DFT results

Compound & Symmetry & System & Method & Remark & Atomic spin population (Voronoi partitioning) [electrons] \\
\hline
4H-SiC & P6$_3$mc, hexagonal & sulfur on the carbon site neighboring vanadium on the silicon site, 4H polytype, charge +1, spin 1, on the quasi-cubic site of C and the quasi-cubic site of Si, about C3v symmetry, nucleus: Si with 3 C at 1.84 to 1.85 Å and 1 S at 2.18 Å, 3.73 Å from the atom with the most spin, mean of 3 alike & r²SCAN on HSE06 geometries & - & 0.013 \\
Si2N2O & Cmc21 & Mn on Si's site, charge +1, spin 1, about C1 symmetry, nucleus: Si with 1 O at 1.61 Å and 3 N at 1.71 to 1.76 Å, 3.0 Å from the atom with the most spin, mean of 2 alike & DD-PBE0 on HSE06 geometries & - & 0.007 \\
α-quartz SiO2 & P3221 & Al on Si's site next to Zr on Si's site, charge 0, spin 1/2, about C1 symmetry, nucleus: Si with 4 O at 1.60 to 1.62 Å, 4.78 Å from the atom with the most spin & HSE06 & HSE06, which gave the structure, may spread the hole too far & 0.000 \\
β-Si$_3$N$_4$ & - & hafnium–magnesium complex (Hf$_{\mathrm{Si}}$–Mg$_{\mathrm{Si}}$), charge -1, spin 1/2, about Cs symmetry, nucleus: Si with 4 N at 1.73 to 1.75 Å, 3.23 Å from the atom with the most spin, mean of 2 alike & PBEsol on HSE06 geometries & - & 0.001 \\
α-Al$_2$O$_3$ & - & carbon–fluorine complex (C$_{\mathrm{Al}}$–F$_{\mathrm{O}}$), charge +3, spin 1/2, about C1 symmetry, nucleus: Al with 6 O at 1.83 to 2.00 Å, 1.88 Å from the atom with the most spin & r²SCAN on HSE06 geometries & - & -0.008 \\
Si & - & bismuth–carbon complex (Bi$_{\mathrm{Si}}$–C$_{\mathrm{Si}}$), charge 0, spin 1/2, about C3v symmetry, nucleus: Si with 4 Si at 2.35 to 2.36 Å, 5.6 Å from the atom with the most spin, mean of 3 alike & r²SCAN on HSE06 geometries & - & 0.009 \\
ZnO & - & silver–silicon complex (Ag$_{\mathrm{Zn}}$–Si$_{\mathrm{Zn}}$), charge +2, spin 1/2, about C1 symmetry, nucleus: Si with 4 O at 1.63 to 1.67 Å, part of the defect, 3.59 Å from the atom with the most spin & DD-PBE0 on HSE06 geometries & - & 0.000 \\
tetragonal HfSiO$_4$ & I4$_1$/amd, tetragonal & phosphorus–vacancy complex (P$_{\mathrm{Si}}$–v$_{\mathrm{Hf}}$), charge 0, spin 1/2, about C1 symmetry, nucleus: Hf with 8 O at 2.10 to 2.27 Å, 4.55 Å from the atom with the most spin & DD-PBE0 on HSE06 geometries & this charge is never the stable one & -0.001 \\
monoclinic HfO2 & P21/c & Ca on Hf's site next to interstitial H, charge 0, spin 1/2, about C1 symmetry, nucleus: Ca with 1 H at 2.18 Å and 7 O at 2.21 to 2.48 Å, part of the defect, 2.48 Å from the atom with the most spin & r²SCAN on HSE06 geometries & this charge is never the stable one & 0.006 \\
A-La$_2$O$_3$ & - & yttrium–vacancy complex (Y$_{\mathrm{La}}$–v$_{\mathrm{O}}$), charge +1, spin 1/2, on the O site with 6 La at a mean 2.73 Å, about Cs symmetry, nucleus: La with 7 O at 2.35 to 2.74 Å, 7.33 Å from the atom with the most spin & PBEsol on HSE06 geometries & - & 0.001 \\
diamond-cubic Ge & Fd-3m & In on Ge's site next to a vacancy of Ge, at the measured lattice, charge -2, spin 1/2, about C2h symmetry, nucleus: Ge with 4 Ge at 2.45 to 2.49 Å, 4.61 Å from the atom with the most spin, mean of 2 alike & PBEsol on HSE06 geometries & probably depends on the cell's size; sensitive to the k-mesh & 0.000 \\
zincblende SiGe & F-43m, cubic & silver on the silicon site, an ordered alloy, charge +1, spin 1, about Cs symmetry, nucleus: Ge with 3 Si at 2.38 to 2.39 Å and 1 Ag at 2.52 Å, with the most spin & PBEsol on HSE06 geometries & - & 0.213 \\
HfZrO$_4$ & Pc, monoclinic & fluorine–titanium complex (F$_{\mathrm{O}}$–Ti$_{\mathrm{Hf}}$), polar orthorhombic phase, Hf and Zr in alternate (001) planes, charge +2, spin 1/2, on the O site with 1 Hf and 2 Zr at a mean 2.11 Å, about C1 symmetry, nucleus: Zr with 7 O at 2.02 to 2.36 Å, 2.36 Å from the atom with the most spin & r²SCAN on HSE06 geometries & - & -0.004 \\
tetragonal SrTiO3 & I4/mcm & Tc on Ti's site, charge -1, spin 1, about C2h symmetry, nucleus: Ti with 6 O at 1.87 to 2.00 Å, 3.88 Å from the atom with the most spin, mean of 2 alike & r²SCAN on HSE06 geometries & some of the distortion may be the host's own & -0.037 \\
wurtzite AlN & P63mc & Ru on Al's site, charge -2, spin 3/2, about C3v symmetry, nucleus: Ru with 4 N at 2.16 to 2.21 Å, part of the defect and with the most spin & r²SCAN on HSE06 geometries & - & 2.206 \\
GaN & - & scandium–nitrogen complex (Sc$_{\mathrm{Ga}}$–N$_{\mathrm{i}}$), charge +2, spin 1/2, about Cs symmetry, nucleus: Sc with 6 N at 2.02 to 2.40 Å, part of the defect, 2.36 Å from the atom with the most spin & DD-PBE0 on HSE06 geometries & - & 0.023 \\